Calculated properties

Within r2SCAN, Zn$_3$Fe$_2$SiS$_8$ (#4) is found to have a volume of 20.5 Å³/atom.

Within r²SCAN+rVV10, CsTlFe2O4 (P1) is found to have a volume of 19.0 Å³/atom.

YNiRuIrPdZn (#6) was studied in r2SCAN, where its volume equals 16.5 Å³/atom.

AlSi$_5$B$_{23}$ (#8) was studied in r²SCAN+rVV10, where its volume equals 9.7 Å³/atom.